First-principles data

compound, symmetry, case, functional, remark, 200 K lattice thermal conductivity [W/(m·K)], 400 K lattice thermal conductivity [W/(m·K)], 600 K lattice thermal conductivity [W/(m·K)]
3C-SiC, -, "zirconium-for-carbon substitution (Zr_C), charge state +2, off-site Zr (interstitial–vacancy-like), free-carrier scattering neglected, defect concentration 1×10²⁰ cm⁻³", HSE06 (partly with r²SCAN force constants) + T-matrix and Boltzmann transport, "the same calculation in r2SCAN missed its lab check on dopants that give free carriers; the defect's scattering is probably a little low; may not be converged in the phonon mesh; from a small supercell, whose images affect the defect strongly", 215, 130, 98.2
wurtzite AlN, P63mc, "Pd on Al's site, neutral, 3 unpaired electrons, 1e20 defects/cm³, averaged over directions", r²SCAN + T-matrix and Boltzmann transport, this method missed its lab check; leaves out scattering by the defect's spin or reorientation, 179, 107, 77.5
rhombohedral ZnInGaO4, R3m, "calcium-for-zinc substitution (Ca_Zn), ordered model, q = 0, defect density 1e20 cm⁻³, orientational average", PBEsol (partly with r²SCAN force constants) + T-matrix and Boltzmann transport, "the same calculation in r2SCAN missed its lab check; the real, disordered material conducts heat much less well", 35.0, 15.1, 9.56
α-Al2O3, -, "arsenic-for-oxygen substitution (As_O), orientationally averaged, 1×10²⁰ cm⁻³ defects in the +5 charge state, As displaced on relaxation into an interstitial–vacancy-like pair, without phonon–carrier scattering", HSE06 (partly with r²SCAN force constants) + T-matrix and Boltzmann transport, "the same calculation in r2SCAN missed its lab check on dopants that give free carriers; the defect's scattering is probably a little low; rough, as an atom is too loosely held to be harmonic", 26.1, 15.8, 11.8